Simulation summary

At the rev-vdW-DF2 level, the loss of one H atom from adsorbed CH$_3$C(C)CC(CH$_3$)CHO to the Ru(10$\bar{1}$1) surface, leaving CH$_3$C(C)CC(CH$_3$)CO* and H* shows a C-H bond length in the transition state (breaking bond) of 1.53 angstrom, a ν$_{imag}$ of the transition state (magnitude, slab frozen) of 785 cm^-1, a net Bader charge on the adsorbate in the activated complex of -1.46 e and a zero-point energy correction to the forward activation energy of -0.11 eV.